Simulation summary

BaPd₂As₂ (space group P2₁/m, monoclinic) | DFT-r2SCAN | electron occupation of the 4p subshell per arsenic atom 3.8 | band center ε_4p − E_F of occupied As states -3.24 eV
C₂₀H₂₆Cl₆N₆O₄Pu (space group P1̄, triclinic) | r²SCAN+rVV10 | electron occupation of the 2p subshell per nitrogen atom 3.2 | barycentre of the filled part of the N 2p band referenced to the valence band edge E_v -6.80 eV | electron occupation of the 1s subshell per hydrogen atom 0.5 | barycentre of the filled part of the H 1s band referenced to the valence band edge E_v -7.23 eV | electron occupation of the 6d subshell per plutonium atom 1.7 | barycentre of the filled part of the Pu 6d band referenced to the valence band edge E_v -4.09 eV
Cu2HfSn (space group P63/mmc) | DFT-r2SCAN | electron occupation of the 5p subshell per tin atom 3.4 | band center ε_5p − E_F of occupied Sn states -4.04 eV
barium hydride iodide (space group P4/nmm, tetragonal) | r²SCAN+rVV10 | electron occupation of the 5p subshell per barium atom 6.0 | barycentre of the filled part of the Ba 5p band referenced to the valence band edge E_v -12.12 eV | electron occupation of the 1s subshell per hydrogen atom 1.6 | barycentre of the filled part of the H 1s band referenced to the valence band edge E_v -1.12 eV | electron occupation of the 5p subshell per iodine atom 5.7 | barycentre of the filled part of the I 5p band referenced to the valence band edge E_v -2.01 eV
BaLaCuO₂(BO₃) (space group P4bm, tetragonal) | DFT-r2SCAN | electron occupation of the 5p subshell per barium atom 5.9 | barycentre of the filled part of the Ba 5p band referenced to the valence band edge E_v -11.62 eV | electron occupation of the 5d subshell per lanthanum atom 1.2 | barycentre of the filled part of the La 5d band referenced to the valence band edge E_v -3.57 eV | electron occupation of the 4f subshell per lanthanum atom 0.2 | barycentre of the filled part of the La 4f band referenced to the valence band edge E_v -2.45 eV
CaAuIn2 (space group Cmcm) | DFT-r2SCAN | electron occupation of the 5d subshell per gold atom 9.6 | band center ε_5d − E_F of occupied Au states -5.14 eV | electron occupation of the 5s subshell per indium atom 1.3 | band center ε_5s − E_F of occupied In states -5.78 eV | electron occupation of the 5p subshell per indium atom 2.5 | band center ε_5p − E_F of occupied In states -2.90 eV
C9H18ClN (space group P21) | r²SCAN+rVV10 | electron occupation of the 3p subshell per chlorine atom 5.7 | barycentre of the filled part of the Cl 3p band referenced to the valence band edge E_v -0.14 eV
Y2Au6In (space group C2/m) | DFT-r2SCAN | electron occupation of the 5p subshell per indium atom 2.4 | band center ε_5p − E_F of occupied In states -3.49 eV